Computed values

| compound | space group | functional | softest optical mode frequency at q = 0 (negative if unstable) [cm⁻¹] |
|---|---|---|---|
| SrMg₂La | P4/mmm | vdW-DF3-opt2 | 78.58 |